Calculated properties

When the Al<sub>0.3125</sub>In<sub>0.6875</sub>As/CdSe<sub>0.625</sub>S<sub>0.375</sub> heterojunction grown on InP(110) is calculated with HSE06 + SOC (remark: this method failed a lab check: barrier for electrons), the band offset CBM(CdS<sub>0.375</sub>Se<sub>0.625</sub>) − CBM(In<sub>0.6875</sub>Al<sub>0.3125</sub>As) is -0.328 eV.
When the Ga<sub>0.5</sub>In<sub>0.5</sub>P/Ga<sub>0.5625</sub>Al<sub>0.4375</sub>As heterojunction grown on GaAs(001) is calculated with HSE06 + SOC, the band offset CBM(Al<sub>0.4375</sub>Ga<sub>0.5625</sub>As) − CBM(In<sub>0.5</sub>Ga<sub>0.5</sub>P) is 0.205 eV, the band offset VBM(In<sub>0.5</sub>Ga<sub>0.5</sub>P) − VBM(Al<sub>0.4375</sub>Ga<sub>0.5625</sub>As) is -0.230 eV, the theoretical band gap of Ga0.5In0.5P is 1.94 eV and the theoretical band gap of Ga0.5625Al0.4375As is 1.92 eV.
We ran HSE06 + SOC on Ge0.9375Sn0.0625/GaAs on Ge(110) (remark: this method failed a lab check: barrier for electrons) and found that its band offset CBM(GaAs) − CBM(Ge<sub>0.9375</sub>Sn<sub>0.0625</sub>) is 0.0967 eV.
We ran HSE06 + SOC on the Ge<sub>0.1875</sub>Si<sub>0.8125</sub>/silicon heterojunction grown on Si(001) and found that its band offset CBM(Si) − CBM(Si<sub>0.8125</sub>Ge<sub>0.1875</sub>) is -0.0546 eV, its band offset VBM(Si<sub>0.8125</sub>Ge<sub>0.1875</sub>) − VBM(Si) is 0.197 eV, its theoretical band gap of Ge0.1875Si0.8125 is 0.980 eV and its theoretical band gap of Si is 1.12 eV.
When the InP<sub>0.0625</sub>As<sub>0.9375</sub>/MgS<sub>0.375</sub>Se<sub>0.125</sub>Te<sub>0.5</sub> heterojunction grown on InAs(110) is calculated with HSE06 + SOC (remark: this method failed a lab check: barrier for electrons), the band offset CBM(MgS<sub>0.375</sub>Se<sub>0.125</sub>Te<sub>0.5</sub>) − CBM(InAs<sub>0.9375</sub>P<sub>0.0625</sub>) is 1.46 eV.
We ran HSE06 + SOC on the Hg<sub>0.25</sub>Mg<sub>0.75</sub>S<sub>0.875</sub>Te<sub>0.125</sub>/GaAs<sub>0.125</sub>P<sub>0.375</sub>Sb<sub>0.5</sub> heterojunction grown on InP(110) (remark: this method failed a lab check: barrier for electrons) and found that its band offset CBM(GaAs<sub>0.125</sub>P<sub>0.375</sub>Sb<sub>0.5</sub>) − CBM(Hg<sub>0.25</sub>Mg<sub>0.75</sub>S<sub>0.875</sub>Te<sub>0.125</sub>) is 0.155 eV.
When the AlSb<sub>0.75</sub>P<sub>0.25</sub>/gallium antimonide heterojunction grown on GaSb(001) is calculated with HSE06 + SOC, the band offset CBM(GaSb) − CBM(AlP<sub>0.25</sub>Sb<sub>0.75</sub>) is -0.0678 eV, the band offset VBM(AlP<sub>0.25</sub>Sb<sub>0.75</sub>) − VBM(GaSb) is -0.531 eV, the theoretical band gap of AlSb0.75P0.25 is 1.19 eV and the theoretical band gap of GaSb is 0.589 eV.
We ran a dielectric-dependent hybrid + SOC on the β-AlGa<sub>0.5</sub>In<sub>0.5</sub>O<sub>3</sub>/β-Al<sub>0.75</sub>In<sub>0.5</sub>Ga<sub>0.75</sub>O<sub>3</sub> heterojunction grown on β-In<sub>0.5</sub>Ga<sub>1.5</sub>O<sub>3</sub>(010) and found that its band offset CBM(β-Al0.75In0.5Ga0.75O3) − CBM(β-AlGa0.5In0.5O3) is -0.0787 eV, its theoretical band gap of β-AlGa0.5In0.5O3 is 5.00 eV and its theoretical band gap of β-Al<sub>0.75</sub>In<sub>0.5</sub>Ga<sub>0.75</sub>O<sub>3</sub> is 4.87 eV.
We ran HSE06 + SOC on the Ge<sub>0.1875</sub>Si<sub>0.8125</sub>/Ge<sub>0.46875</sub>Si<sub>0.53125</sub> heterojunction grown on Si<sub>0.5</sub>Ge<sub>0.5</sub>(001) and found that its band offset CBM(Si<sub>0.53125</sub>Ge<sub>0.46875</sub>) − CBM(Si<sub>0.8125</sub>Ge<sub>0.1875</sub>) is 0.262 eV, its band offset VBM(Si<sub>0.8125</sub>Ge<sub>0.1875</sub>) − VBM(Si<sub>0.53125</sub>Ge<sub>0.46875</sub>) is -0.156 eV, its theoretical band gap of Ge0.1875Si0.8125 is 0.849 eV and its theoretical band gap of Ge0.46875Si0.53125 is 0.955 eV.
When In0.8125Ga0.1875As/In0.75Al0.25As on In0.625Al0.375As(001) is calculated with HSE06 + SOC, the band offset CBM(In<sub>0.75</sub>Al<sub>0.25</sub>As) − CBM(In<sub>0.8125</sub>Ga<sub>0.1875</sub>As) is 0.303 eV, the band offset VBM(In<sub>0.8125</sub>Ga<sub>0.1875</sub>As) − VBM(In<sub>0.75</sub>Al<sub>0.25</sub>As) is 0.151 eV, the theoretical band gap of In<sub>0.8125</sub>Ga<sub>0.1875</sub>As is 0.412 eV and the theoretical band gap of In<sub>0.75</sub>Al<sub>0.25</sub>As is 0.866 eV.
When GaAs/AlAs0.8125Sb0.1875 on GaAs(001) is calculated with HSE06 + SOC, the band offset CBM(AlAs<sub>0.8125</sub>Sb<sub>0.1875</sub>) − CBM(GaAs) is 0.0484 eV, the band offset VBM(GaAs) − VBM(AlAs<sub>0.8125</sub>Sb<sub>0.1875</sub>) is 0.182 eV, the theoretical band gap of GaAs is 1.30 eV and the theoretical band gap of AlAs<sub>0.8125</sub>Sb<sub>0.1875</sub> is 1.54 eV.
When GaN/In0.1875Al0.3125Ga0.5N on GaN(0001) is calculated with HSE06 + SOC, the band offset CBM(In<sub>0.1875</sub>Al<sub>0.3125</sub>Ga<sub>0.5</sub>N) − CBM(GaN) is -0.127 eV, the theoretical band gap of GaN is 3.22 eV and the theoretical band gap of In<sub>0.1875</sub>Al<sub>0.3125</sub>Ga<sub>0.5</sub>N is 3.08 eV.
We ran HSE06 + SOC on In0.125Al0.8125Ga0.0625N/Al0.875Ga0.125N on AlN(10−10) and found that its band offset CBM(Al<sub>0.875</sub>Ga<sub>0.125</sub>N) − CBM(In<sub>0.125</sub>Al<sub>0.8125</sub>Ga<sub>0.0625</sub>N) is 0.623 eV, its theoretical band gap of In<sub>0.125</sub>Al<sub>0.8125</sub>Ga<sub>0.0625</sub>N is 4.48 eV and its theoretical band gap of Al<sub>0.875</sub>Ga<sub>0.125</sub>N is 5.30 eV.
When the YSc<sub>0.75</sub>Ga<sub>0.25</sub>O<sub>3</sub>/LaY<sub>0.5</sub>Al<sub>0.5</sub>O<sub>3</sub> heterojunction grown on SrTiO<sub>3</sub>(001) is calculated with a dielectric-dependent hybrid + SOC (remark: this method failed a lab check: barrier for electrons), the band offset CBM(LaAl<sub>0.5</sub>Y<sub>0.5</sub>O<sub>3</sub>) − CBM(YGa<sub>0.25</sub>Sc<sub>0.75</sub>O<sub>3</sub>) is -0.0798 eV.
We ran HSE06 + SOC on the In<sub>0.25</sub>Al<sub>0.6875</sub>Ga<sub>0.0625</sub>As/Ga<sub>0.5</sub>In<sub>0.5</sub>As heterojunction grown on InP(001) and found that its band offset CBM(In<sub>0.5</sub>Ga<sub>0.5</sub>As) − CBM(In<sub>0.25</sub>Al<sub>0.6875</sub>Ga<sub>0.0625</sub>As) is -0.749 eV, its band offset VBM(In<sub>0.25</sub>Al<sub>0.6875</sub>Ga<sub>0.0625</sub>As) − VBM(In<sub>0.5</sub>Ga<sub>0.5</sub>As) is -0.299 eV, its theoretical band gap of In<sub>0.25</sub>Al<sub>0.6875</sub>Ga<sub>0.0625</sub>As is 1.70 eV and its theoretical band gap of Ga0.5In0.5As is 0.652 eV.
We ran HSE06 + SOC on the Si<sub>0.25</sub>Ge<sub>0.6875</sub>Sn<sub>0.0625</sub>/germanium heterojunction grown on Ge(001) and found that its band offset CBM(Ge) − CBM(Si<sub>0.25</sub>Ge<sub>0.6875</sub>Sn<sub>0.0625</sub>) is -0.0252 eV, its band offset VBM(Si<sub>0.25</sub>Ge<sub>0.6875</sub>Sn<sub>0.0625</sub>) − VBM(Ge) is -0.0899 eV, its theoretical band gap of Si<sub>0.25</sub>Ge<sub>0.6875</sub>Sn<sub>0.0625</sub> is 0.831 eV and its theoretical band gap of Ge is 0.716 eV.